Simulation summary

SevenNet-0 (machine-learned potential) run on AuAlO2 (space group #33) finished: mean atomic volume = 15.6 Å^3/atom
SevenNet-l3i5 (machine-learned potential) run on Ca2CdO3 (space group #71) finished: enthalpy of formation = -2.09 eV/atom